Simulation summary

Task: estimate the GGA-PBEsol result for TiAuAl in Immm.
Answer: energy of formation -0.52 eV per atom

Q: What does r2SCAN+D3(BJ) give for monoclinic Br₂ICl in No. 12?
A: The energy of formation is -0.32 eV per atom.

Task: estimate the r²SCAN result for orthorhombic MgP₂ in No. 33.
Answer: energy of formation -0.48 eV per atom

Task: estimate the HSE result for CsNO2 in Amm2.
Answer: energy of formation -0.91 eV per atom
When CsNO2 (Pm-3m) is measured, the formation enthalpy is -85 kcal/mol (298 K).

Task: estimate the r²SCAN result for K2Pb2S3 in C2/m.
Answer: energy of formation -0.94 eV per atom

Task: estimate the r2SCAN+SOC result for orthorhombic Cu₂ZnGeTe₂S₂ in No. 42 (remark: doubtful: it includes the strain energy of another functional's geometry).
Answer: energy of formation -0.34 eV per atom

Q: What does GGA-PBEsol give for tetragonal RbCaSb in No. 129?
A: The energy of formation is -0.81 eV per atom.

Task: estimate the PET-MAD-S 1.6 (machine-learned potential) result for monoclinic KRbAuBr₃Cl in No. 6.
Answer: energy of formation -1.39 eV per atom

Task: estimate the rSCAN result for tetragonal ScNiRhSi₂ in No. 119.
Answer: energy of formation -0.92 eV per atom

Q: What does DFT-LDA give for K2PtCl6-type Rb₂TiCl₆ (remark: doubtful: it includes the strain energy of another functional's geometry)?
A: The energy of formation is -2.01 eV per atom.
In experiments on it, the formation enthalpy is -1767 kJ/mol.

Task: estimate the r2SCAN+SOC result for In2Ga2AsSb3 in P3m1.
Answer: energy of formation -0.21 eV per atom

Task: estimate the r2SCAN+SOC result for tetragonal BaCuAl₃ in No. 107.
Answer: energy of formation -0.24 eV per atom

Task: estimate the r2SCAN+D4 result for tetragonal RbNaSe in No. 129.
Answer: energy of formation -1.29 eV per atom

Q: What does PET-MAD-S 1.6 (machine-learned potential) give for cubic Sc₂C in No. 227?
A: The energy of formation is -0.62 eV per atom.

Task: estimate the SCAN+rVV10 result for cubic Sr₂RuTlO₆ in No. 225 (remark: not the ground state).
Answer: energy of formation -1.94 eV per atom

Task: estimate the r²SCAN result for Lu2YAlO6 in R-3.
Answer: energy of formation -3.58 eV per atom